DFT results

Compound, Case, Functional, Remark, ⁷¹Ga QCC (C_Q) [MHz]
low-density amorphous structure of InGaZnO4 at 4.75 grams per cubic centimetre, "Ga atom (bonded to 4 O; 2.68 Å from the defect) at an O vacancy (charge +2; the missing O was bonded to 2 In and 1 Ga; nearest metals In at 2.1 Å, In at 2.3 Å, Ga at 2.7 Å, Ga at 3.3 Å and Ga at 3.9 Å)", LAK on r2SCAN geometries, such values missed their lab check; a learned potential made the glass, 13.9